First-principles data

Zr4RuPd (P4/mmm); SevenNet-0 (machine-learned potential); lowest optical phonon at the zone centre (negative if imaginary) 29.95 cm⁻¹
SbGa2Al3As6 (P3m1); GGA-PBEsol; lowest optical phonon at the zone centre (negative if imaginary) -30.36 cm⁻¹
AgGaSSe (I212121); SevenNet-0 (machine-learned potential); lowest optical phonon at the zone centre (negative if imaginary) 32.81 cm⁻¹
WMo2 (P-1), -1.5% biaxial strain in the (010) plane; PET-MAD-S 1.6 (machine-learned potential); lowest optical phonon at the zone centre (negative if imaginary) 102.6 cm⁻¹
TlSiS3 (P-31m), (0001)-plane biaxial strain: +0.5%; r2SCAN+D3(BJ); lowest optical phonon at the zone centre (negative if imaginary) 28.66 cm⁻¹
CaSnTe2 (P4/mmm); GGA-PBEsol; lowest optical phonon at the zone centre (negative if imaginary) 25.41 cm⁻¹
YIr2GeP (I4mm); GGA-PBEsol; lowest optical phonon at the zone centre (negative if imaginary) 86.18 cm⁻¹; resistivity from phonons at 300 K (in the basal plane) 33.25 μΩ cm; resistivity from phonons at 300 K (along c) 13.17 μΩ cm; electron-phonon coupling constant λ 0.387; electrons' mean free path at 300 K 8.055 nm
CaLiAs (I4/mmm); HSE06; lowest optical phonon at the zone centre (negative if imaginary) 85.11 cm⁻¹
NiCu4 (I4/m), cell parameters taken from PdCu4; EAM (force field); lowest optical phonon at the zone centre (negative if imaginary) 129.2 cm⁻¹
CaIrRhO6 (P312); HSE06 (remark: doubtful); lowest optical phonon at the zone centre (negative if imaginary) -1763 cm⁻¹
Al2TeSe4 (I4/m), at a pressure of 1.5 GPa; r²SCAN; lowest optical phonon at the zone centre (negative if imaginary) 97.23 cm⁻¹; mean lattice thermal conductivity at 300 K 5.432 W/(m K); lattice thermal conductivity across the c axis at 300 K 4.658 W/(m K); lattice thermal conductivity along the c axis at 300 K 6.981 W/(m K); mean lattice thermal conductivity at 300 K with a single isotope of each element 5.598 W/(m K)
VRh (Pmma); r²SCAN; lowest optical phonon at the zone centre (negative if imaginary) 30.09 cm⁻¹